Computed values

r²SCAN gives Sc$_7$CCl$_{12}$ (space group R3, rhombohedral) a volume of 21.6 Å^3/atom.
r²SCAN gives TiUNa$_2$O$_6$ (space group R3, rhombohedral) a first-neighbor distance r(Ti–O) of 1.92 Å, a first-neighbor distance r(U–O) of 2.06 Å and a first-neighbor distance r(Na–O) of 2.31 Å.